HSE06 on r2SCAN geometries gives an O atom (bonded to 2 In and 2 Zn; 2.47 Å from the defect) at an O vacancy holding two H (charge 0; as two H on metals; the missing O was bonded to 2 In and 2 Zn; nearest metals Zn at 1.9 Å, In at 2.2 Å, In at 2.5 Å, Zn at 2.7 Å and Zn at 3.6 Å) in amorphous In-Zn oxide (In:Zn = 1:5) (remark: such values missed their lab check; a learned potential made the glass) a ¹⁷O quadrupole coupling constant (C_Q) of 2.62 MHz.

r²SCAN predicts that an O atom (bonded to 1 In and 2 Ga at 1.84 to 2.21 Å) in amorphous In-Ga oxide (In:Ga = 1:5) (defect-free, quenched sample 6) (remark: such values missed their lab check; a learned potential made the glass) has a ¹⁷O quadrupole coupling constant (C_Q) of 6.32 MHz and an electric field gradient asymmetry parameter of 0.27.

HSE06 on r2SCAN geometries gives an O atom (bonded to 3 In and 1 Ga; 3.12 Å from the defect) at interstitial H (charge -1; as H on metal; nearest metals In at 1.8 Å, In at 1.9 Å, In at 2.9 Å, In at 3.0 Å and Ga at 3.7 Å) in amorphous In-Ga-O with In:Ga = 2:1 (remark: such values missed their lab check; a learned potential made the glass; usually not the lowest form at this charge) a ¹⁷O quadrupole coupling constant (C_Q) of -2.83 MHz.

r²SCAN predicts that an O atom (bonded to 2 In and 2 Ga at 1.84 to 2.32 Å) in amorphous In-Ga-O with In:Ga = 1:2 (defect-free, melt-quenched sample 3) (remark: such values missed their lab check; a learned potential made the glass) has a ¹⁷O quadrupole coupling constant (C_Q) of 1.78 MHz and an electric field gradient asymmetry parameter of 0.27.

r²SCAN predicts that an O atom (bonded to 1 In and 2 Ga; 3.70 Å from the defect) at interstitial H (charge +1; as a hydroxyl; nearest metals In at 2.7 Å, In at 2.8 Å, In at 3.0 Å, Ga at 3.2 Å and Ga at 3.3 Å) in underdense amorphous InGaZnO4 of density 5.53 g/cm³ (remark: such values missed their lab check; a learned potential made the glass; includes a lasting rearrangement of the glass) has a ¹⁷O quadrupole coupling constant (C_Q) of 5.35 MHz and an electric field gradient asymmetry parameter of 0.76.

r²SCAN gives an O atom (bonded to 3 Ga at 1.89 to 1.91 Å) in amorphous Ga-Zn-O with Ga:Zn = 1:1 (defect-free, melt-quenched sample 5) (remark: such values missed their lab check; a learned potential made the glass) a ¹⁷O quadrupole coupling constant (C_Q) of 5.17 MHz and an electric field gradient asymmetry parameter of 0.35.

HSE06 on r2SCAN geometries predicts that an O atom (bonded to 2 Ga and 1 Zn; 3.13 Å from the defect) at an O vacancy (charge 0; the missing O was bonded to 1 Ga and 2 Zn; nearest metals Zn at 1.5 Å, Ga at 1.7 Å, Zn at 1.9 Å, Ga at 3.2 Å and In at 3.6 Å) in amorphous In-Ga-Zn oxide (In:Ga:Zn = 1:4:1) (remark: such values missed their lab check; a learned potential made the glass; includes a lasting rearrangement of the glass) has a ¹⁷O quadrupole coupling constant (C_Q) of 5.89 MHz.

r²SCAN predicts that an O atom (bonded to 2 In and 2 Zn; 2.71 Å from the defect) at an O vacancy holding two H (charge 0; as two H on metals; the missing O was bonded to 4 In; nearest metals In at 1.9 Å, In at 2.1 Å, In at 2.4 Å, In at 2.6 Å and In at 3.4 Å) in amorphous In-Zn-O with In:Zn = 2:1 (remark: such values missed their lab check; a learned potential made the glass; the sign means little, as η is near 1) has a ¹⁷O quadrupole coupling constant (C_Q) of 3.20 MHz and an electric field gradient asymmetry parameter of 0.94.

HSE06 on r2SCAN geometries predicts that an O atom (bonded to 2 Ga and 1 Zn; 2.96 Å from the defect) at an O vacancy with one H 3.7 Å away (charge -1; as H on metal; the missing O was bonded to 1 Ga and 3 Zn; the metals nearest to the vacant site are Ga at 1.3 Å, Ga at 1.7 Å, Zn at 2.3 Å, Zn at 3.3 Å and Zn at 3.4 Å) in amorphous indium gallium zinc oxide with an atomic ratio of In:Ga:Zn = 1:3:6 (remark: such values missed their lab check; a learned potential made the glass; metals trap two of the electrons, and in HSE06 such forms are almost never as stable as charge +1; the sign means little, as η is near 1) has a ¹⁷O quadrupole coupling constant (C_Q) of 3.30 MHz.

r²SCAN predicts that an O atom (bonded to 3 In and 1 Ga; to 2 In and 1 Ga without the defect; 2.61 Å from the defect) at an O vacancy holding two H (charge 0; as two H on metals; the missing O was bonded to 3 In and 1 Ga; nearest metals Ga at 2.1 Å, In at 2.2 Å, In at 2.2 Å, In at 2.3 Å and In at 3.6 Å) in amorphous In-Ga oxide (In:Ga = 3:1) (remark: such values missed their lab check; a learned potential made the glass) has a ¹⁷O quadrupole coupling constant (C_Q) of 3.23 MHz and an electric field gradient asymmetry parameter of 0.70.

HSE06 on r2SCAN geometries predicts that an O atom (bonded to 3 In at 2.06 to 2.14 Å) in amorphous In-Ga-O with In:Ga = 1:1 (defect-free, melt-quenched sample 8) (remark: such values missed their lab check; a learned potential made the glass) has a ¹⁷O quadrupole coupling constant (C_Q) of 6.30 MHz.

r²SCAN predicts that an O atom (bonded to 4 In; 2.38 Å from the defect) at an O vacancy holding one H (charge -1; as H on metal; the missing O was bonded to 3 In and 1 Zn; nearest metals In at 2.0 Å, In at 2.0 Å, Zn at 2.3 Å, In at 2.7 Å and Zn at 3.2 Å) in amorphous indium gallium zinc oxide with an atomic ratio of In:Ga:Zn = 4:2:3 (remark: such values missed their lab check; a learned potential made the glass; it may ionize in a larger cell; metals trap two of the electrons, and in HSE06 such forms are almost never as stable as charge +1) has a ¹⁷O quadrupole coupling constant (C_Q) of -4.43 MHz and an electric field gradient asymmetry parameter of 0.69.

LAK on r2SCAN geometries predicts that an O atom (bonded to 1 In, 1 Ga and 1 Zn; 2.89 Å from the defect) at an O vacancy (charge 0; the missing O was bonded to 1 In and 3 Zn; nearest metals Zn at 1.5 Å, Zn at 1.6 Å, Zn at 1.6 Å, In at 2.4 Å and Zn at 3.6 Å) in amorphous indium gallium zinc oxide with an atomic ratio of In:Ga:Zn = 1:1:4 (remark: such values missed their lab check; a learned potential made the glass) has a ¹⁷O quadrupole coupling constant (C_Q) of 4.13 MHz.

LAK on r2SCAN geometries predicts that an O atom (bonded to 1 In, 1 Ga and 1 Zn; 3.40 Å from the defect) at an O vacancy (charge +2; the missing O was bonded to 2 In, 1 Ga and 1 Zn; nearest metals In at 2.3 Å, Zn at 2.5 Å, Ga at 2.8 Å, In at 2.8 Å and Ga at 3.0 Å) in amorphous indium gallium zinc oxide with an atomic ratio of In:Ga:Zn = 1:1:2 (remark: such values missed their lab check; a learned potential made the glass) has a ¹⁷O quadrupole coupling constant (C_Q) of 5.39 MHz.

HSE06 on r2SCAN geometries gives an O atom (bonded to 2 Ga and 2 Zn at 1.85 to 2.11 Å) in amorphous Ga-Zn-O with Ga:Zn = 2:1 (defect-free, melt-quenched sample 7) (remark: such values missed their lab check; a learned potential made the glass) a ¹⁷O quadrupole coupling constant (C_Q) of 3.31 MHz.

r²SCAN predicts that an O atom (bonded to 1 Ga and 2 Zn at 1.85 to 2.00 Å) in amorphous Ga-Zn-O with Ga:Zn = 1:2 (defect-free, melt-quenched sample 7) (remark: such values missed their lab check; a learned potential made the glass) has a ¹⁷O quadrupole coupling constant (C_Q) of 4.32 MHz and an electric field gradient asymmetry parameter of 0.50.